DFT results

We ran PET-OMat-S (machine-learned potential) on Ta3Cr2 in #166 and found that its average volume per atom is 15.6 A^3/atom.
When TiPtCu2 in #123 is calculated with DFT-r2SCAN, the average volume per atom is 13.7 A^3/atom.
We ran DFT (LDA) on Ta3NbMo2 in #123 and found that its average volume per atom is 16.5 A^3/atom.
We ran PET-OMat-S (machine-learned potential) on Fe2Co2NiPt3 in Fmmm and found that its average volume per atom is 13.1 A^3/atom.